Computed values

Q: What does SevenNet-l3i5 (machine-learned potential) give for YZrSbO6 [P312]?
A: The min. optical phonon freq. at Γ (imag. as negative) is 86.82 cm-1.

Task: estimate the MACE-MPA-0 (machine-learned potential) result for Sr2Ga2Bi [Cmmm].
Answer: min. optical phonon freq. at Γ (imag. as negative) 48.31 cm-1

Task: estimate the HSE06 result for BaRu2AsP [I4mm].
Answer: min. optical phonon freq. at Γ (imag. as negative) 76.75 cm-1

Task: estimate the rVV10 result for C6Al2Cl10N2S4 [P-1] (at 1.5 GPa).
Answer: min. optical phonon freq. at Γ (imag. as negative) 36.27 cm-1

Q: What does PBEsol give for Fe5Pt4Ni [P4/mmm]?
A: The min. optical phonon freq. at Γ (imag. as negative) is 48.10 cm-1.

Q: What does PET-MAD-S 1.6 (machine-learned potential) give for ordered Mg0.25Zn0.75Se [C2/m]?
A: The min. optical phonon freq. at Γ (imag. as negative) is -55.89 cm-1.

Q: What does r²SCAN+D3(BJ) give for C2F6Hg2O6S2 [P-1] (at 1.5 GPa)?
A: The min. optical phonon freq. at Γ (imag. as negative) is 39.92 cm-1.

Q: What does HSE06 give for LaAg5 [F-43m]?
A: The min. optical phonon freq. at Γ (imag. as negative) is 56.01 cm-1.

Q: What does SevenNet-l3i5 (machine-learned potential) give for Y2STeH2 [P-3m1]?
A: The min. optical phonon freq. at Γ (imag. as negative) is 97.08 cm-1.

Q: What does PET-OMAD-S (machine-learned potential) give for InGaAl4Sb4P2 [Cm]?
A: The min. optical phonon freq. at Γ (imag. as negative) is 38.41 cm-1.

Q: What does MACE-MPA-0 (machine-learned potential) give for HfMnAg [I4mm] (remark: doubtful: it relaxed to a cell whose proportions differ from the given one's by over 8%)?
A: The min. optical phonon freq. at Γ (imag. as negative) is 103.8 cm-1.

Task: estimate the PET-OMat-S (machine-learned potential) result for Y2MgAl [P4/mmm].
Answer: min. optical phonon freq. at Γ (imag. as negative) 108.1 cm-1

Q: What does MACE-MPA-0+D3(BJ) (machine-learned potential) give for Ba2ZnB2O6 [R-3m]?
A: The min. optical phonon freq. at Γ (imag. as negative) is 36.32 cm-1.

Q: What does PET-OMAD-S (machine-learned potential) give for Mg6Pd8BiAs [P2/m]?
A: The min. optical phonon freq. at Γ (imag. as negative) is 47.60 cm-1.

Q: What does rev-vdW-DF2 give for LiO2Br [Cmcm]?
A: The min. optical phonon freq. at Γ (imag. as negative) is 52.87 cm-1.

Q: What does PET-OMAD-S (machine-learned potential) give for Cu2HfP2 [P-3m1] (-1.5% biaxial strain in the (0001) plane, other dimensions held)?
A: The min. optical phonon freq. at Γ (imag. as negative) is 115.2 cm-1.

Task: estimate the MACE-MPA-0 (machine-learned potential) result for lead pyrotantalate [C2/m] (remark: doubtful: it relaxed to a cell whose proportions differ from the given one's by over 8%).
Answer: min. optical phonon freq. at Γ (imag. as negative) 47.47 cm-1

Q: What does PET-MAD-S 1.6 (machine-learned potential) give for RbK2Cu3P2 [R-3m]?
A: The min. optical phonon freq. at Γ (imag. as negative) is 56.17 cm-1.

Q: What does PBEsol give for MgMn2B2 [I4/mmm]?
A: The min. optical phonon freq. at Γ (imag. as negative) is 248.2 cm-1.

Task: estimate the PET-OMat-S (machine-learned potential) result for NaLi2AcSb2 [P-3m1].
Answer: min. optical phonon freq. at Γ (imag. as negative) 72.74 cm-1

Task: estimate the PET-OMAD-S (machine-learned potential) result for Ga3NBi2 [P4/mmm].
Answer: min. optical phonon freq. at Γ (imag. as negative) -288.6 cm-1

Task: estimate the optB88-vdW result for tetragonal cesium superoxide [I4/mmm] (+2.4% biaxial strain in the (001) plane).
Answer: min. optical phonon freq. at Γ (imag. as negative) 119.5 cm-1

Task: estimate the PBEsol result for KNaSr2Cl6 [R3].
Answer: min. optical phonon freq. at Γ (imag. as negative) 66.01 cm-1, orientationally averaged electronic relative permittivity ε_r,∞ 2.563, direction-averaged n(0) 1.601 and optical birefringence (extraordinary minus ordinary) -0.004

Task: estimate the PBEsol result for CrRuIr2 [P4/mmm].
Answer: min. optical phonon freq. at Γ (imag. as negative) 104.4 cm-1

Q: What does PBEsol give for CaSO [Imm2]?
A: The min. optical phonon freq. at Γ (imag. as negative) is -41.33 cm-1, the orientationally averaged electronic relative permittivity ε_r,∞ is 4.605 and the direction-averaged n(0) is 2.146.

Q: What does PET-OMat-S (machine-learned potential) give for In4Sn3 [R-3m] (remark: doubtful: it relaxed to a cell whose proportions differ from the given one's by over 8%)?
A: The min. optical phonon freq. at Γ (imag. as negative) is 47.37 cm-1.

Task: estimate the MACE-MPA-0 (machine-learned potential) result for Sc2RhCoGa4 [Amm2].
Answer: min. optical phonon freq. at Γ (imag. as negative) 83.91 cm-1

Task: estimate the PET-OMat-S (machine-learned potential) result for KIn2TiCl6 [R3].
Answer: min. optical phonon freq. at Γ (imag. as negative) 33.99 cm-1

Q: What does MACE-MPA-0 (machine-learned potential) give for MgPb3Se3Te [Pmm2]?
A: The min. optical phonon freq. at Γ (imag. as negative) is -129.8 cm-1.

Q: What does MACE-MPA-0 (machine-learned potential) give for V5ReRu4 [P4/mmm]?
A: The min. optical phonon freq. at Γ (imag. as negative) is 63.51 cm-1.

Q: What does SevenNet-l3i5 (machine-learned potential) give for PbMn2S6 [P-31m] (remark: not the ground state; doubtful: it relaxed to a cell whose proportions differ from the given one's by over 8%)?
A: The min. optical phonon freq. at Γ (imag. as negative) is 26.63 cm-1.

Task: estimate the PBEsol+U result for AuScSe2 [P3m1].
Answer: min. optical phonon freq. at Γ (imag. as negative) 29.57 cm-1